{"compound": "Si2ON2 (disilicon dinitride oxide)", "space_group": "Cmc2_1", "system": "As_O center, with the pure elements as reservoirs", "method": "rev-vdW-DF2 with HSE06 band edges", "remark": "not converged with the cell's size; not checked against measurements", "E_form (EF at midgap) [eV]": 6.87, "q minimizing the formation energy E_f(q) at EF = Eg/2 above the VBM [e]": -1}
{"compound": "C", "space_group": "Fd-3m", "system": "Sb on C's site, with the pure elements as reservoirs", "method": "HSE06", "remark": "not converged with the cell's size; not checked against measurements", "E_form (EF at midgap) [eV]": 14.58, "q minimizing the formation energy E_f(q) at EF = Eg/2 above the VBM [e]": 1, "formation energy at the VBM for charge state +1 [eV]": 11.93, "formation energy at the VBM for charge state 0 [eV]": 16.82}
{"compound": "beta-silicon carbide", "system": "Ti_C center, with the pure elements as reservoirs", "method": "r2SCAN with HSE06 band edges", "remark": "not checked against measurements", "E_form (EF at midgap) [eV]": 5.85, "q minimizing the formation energy E_f(q) at EF = Eg/2 above the VBM [e]": 2}
{"compound": "trigonal Te", "space_group": "P3121", "system": "Ge on Te's site, with the pure elements as reservoirs", "method": "HSE06", "remark": "an unsure finite-size correction; not checked against measurements", "E_form (EF at midgap) [eV]": 0.47, "q minimizing the formation energy E_f(q) at EF = Eg/2 above the VBM [e]": -2, "formation energy at the VBM for charge state -1 [eV]": 1.17, "formation energy at the VBM for charge state -2 [eV]": 1.20}
{"compound": "2H-tungsten disulfide", "system": "Zn_W center, with the pure elements as reservoirs", "method": "rev-vdW-DF2 with HSE06 band edges", "remark": "a lower state may be missing; not checked against measurements", "E_form (EF at midgap) [eV]": 4.58, "q minimizing the formation energy E_f(q) at EF = Eg/2 above the VBM [e]": -1}
{"compound": "zinc-blende indium arsenide", "space_group": "F-43m", "system": "Mo_i center, with the pure elements as reservoirs", "method": "r2SCAN+rVV10 with HSE06 band edges", "remark": "a lower state may be missing; not checked against measurements", "E_form (EF at midgap) [eV]": 3.06, "q minimizing the formation energy E_f(q) at EF = Eg/2 above the VBM [e]": 2}
{"compound": "corundum-type gallium oxide", "system": "As_i center, with the pure elements as reservoirs", "method": "HSE06", "remark": "a lower state may be missing; not checked against measurements", "E_form (EF at midgap) [eV]": 2.99, "q minimizing the formation energy E_f(q) at EF = Eg/2 above the VBM [e]": 3, "formation energy at the VBM for charge state +3 [eV]": -3.97, "formation energy at the VBM for charge state +1 [eV]": 3.10}
{"compound": "zinc-blende cadmium sulfide", "space_group": "F-43m", "system": "In_Cd center, with the pure elements as reservoirs", "method": "r2SCAN with HSE06 band edges", "remark": "not checked against measurements", "E_form (EF at midgap) [eV]": -0.44, "q minimizing the formation energy E_f(q) at EF = Eg/2 above the VBM [e]": 1}
{"compound": "rhombohedral antimony telluride", "system": "Ti_Sb center, with the pure elements as reservoirs", "method": "rev-vdW-DF2 with HSE06 band edges", "remark": "an unsure finite-size correction; not checked against measurements", "E_form (EF at midgap) [eV]": -1.16, "q minimizing the formation energy E_f(q) at EF = Eg/2 above the VBM [e]": 1}
{"compound": "ordered inverse spinel zinc orthostannate", "space_group": "P4_122", "system": "Al_Zn center, on the 4a site with 6 O neighbours at a mean 2.13 Å, with the pure elements as reservoirs", "method": "rev-vdW-DF2 with HSE06 band edges", "remark": "not checked against measurements", "E_form (EF at midgap) [eV]": -4.88, "q minimizing the formation energy E_f(q) at EF = Eg/2 above the VBM [e]": 1}
{"compound": "ZB indium phosphide", "system": "Mo_In center, with the pure elements as reservoirs", "method": "rev-vdW-DF2 with HSE06 band edges", "remark": "not checked against measurements", "E_form (EF at midgap) [eV]": 1.75, "q minimizing the formation energy E_f(q) at EF = Eg/2 above the VBM [e]": 1}
{"compound": "HfZrO4", "space_group": "P-1", "system": "C on Zr's site, an ordered alloy, with the pure elements as reservoirs", "method": "rev-vdW-DF2 with HSE06 band edges", "remark": "not checked against measurements", "E_form (EF at midgap) [eV]": 8.83, "q minimizing the formation energy E_f(q) at EF = Eg/2 above the VBM [e]": 0.00}